{"compound": "monoclinic Ni7Pt5 (001) surface", "space_group": "C2/m", "system": "5.5 Å thick layer", "method": "HISS", "remark": "doubtful: the cells may be in different spin or electronic states, so their differences needn't come from the stated change", "density of states within about 0.2 eV of the Fermi level [states/eV per atom]": 0.311, "spin polarisation near the Fermi level [%]": -9.01, "largest spin moment on one atom [μB]": 1.051}
{"compound": "AuSn5Sb4", "space_group": "I4/mmm", "system": "(100) surface, 4.2 Å film", "method": "r²SCAN+SOC", "remark": "doubtful", "density of states within about 0.2 eV of the Fermi level [states/eV per atom]": 0.419}
{"compound": "orthorhombic AlZnTi3 (010) surface", "space_group": "Cmcm", "system": "10.3 Å thick layer", "method": "DFT (LDA)", "density of states within about 0.2 eV of the Fermi level [states/eV per atom]": 1.610}
{"compound": "orthorhombic dinickel boride (Ni2B)", "space_group": "Pnma", "system": "(010) surface plane, 9.6 Å thick layer", "method": "DFT (r2SCAN)", "density of states within about 0.2 eV of the Fermi level [states/eV per atom]": 0.523}
{"compound": "tetragonal Rh8V (100) surface", "space_group": "I4/mmm", "system": "8.0 Å thick layer", "method": "r²SCAN+SOC", "density of states within about 0.2 eV of the Fermi level [states/eV per atom]": 1.139}
{"compound": "TiNbSe", "space_group": "P4/nmm", "method": "MS-B86bl", "density of states within about 0.2 eV of the Fermi level [states/eV per atom]": 0.593}
{"compound": "orthorhombic NiIr2 (001) surface", "space_group": "Pnma", "system": "11.8 Å thick layer", "method": "hybrid DFT (HSE06)", "density of states within about 0.2 eV of the Fermi level [states/eV per atom]": 0.998}
{"compound": "hexagonal Ga3RhIr2Zr3 (10-10) surface", "space_group": "P-62m", "system": "6.2 Å thick layer", "method": "DFT (r2SCAN)", "density of states within about 0.2 eV of the Fermi level [states/eV per atom]": 0.940}
{"compound": "tetragonal GaPtV (110) surface", "space_group": "I4mm", "system": "9.8 Å thick layer", "method": "optB86b-vdW", "density of states within about 0.2 eV of the Fermi level [states/eV per atom]": 0.744}
{"compound": "orthorhombic InPdSr (001) surface", "space_group": "Pnma", "system": "8.5 Å thick layer", "method": "vdW-DF3-opt2", "density of states within about 0.2 eV of the Fermi level [states/eV per atom]": 0.653}
{"compound": "TiTaIn2", "space_group": "P4/mmm", "system": "(110) surface, 8.3 Å film", "method": "DFT (LDA)", "density of states within about 0.2 eV of the Fermi level [states/eV per atom]": 0.919}
{"compound": "tetragonal NiPd4Mg5", "space_group": "P4/mmm", "method": "hybrid DFT (HSE06)", "remark": "doubtful", "density of states within about 0.2 eV of the Fermi level [states/eV per atom]": 0.307}
{"compound": "CuBaSe2", "system": "(001)-oriented slab, thickness: approx. 9 Å, indexing: ordered cell, substitution: S for outermost Se", "method": "DFT (LDA)", "density of states within about 0.2 eV of the Fermi level [states/eV per atom]": 0.399}
{"compound": "Ti2TaZn", "space_group": "P4/mmm", "system": "(110) surface, 4.5 Å film", "method": "DFT (r2SCAN)", "density of states within about 0.2 eV of the Fermi level [states/eV per atom]": 1.218}
{"compound": "cubic Ir3W (111) surface", "space_group": "Pm-3m", "system": "8.9 Å thick layer", "method": "DFT-PBEsol", "density of states within about 0.2 eV of the Fermi level [states/eV per atom]": 0.652}
{"compound": "Zr4CrZn3", "space_group": "P4/mmm", "system": "(110) surface, 4.6 Å film", "method": "DFT (LDA)", "density of states within about 0.2 eV of the Fermi level [states/eV per atom]": 1.095, "spin polarisation near the Fermi level [%]": -3.14, "largest spin moment on one atom [μB]": 0.540}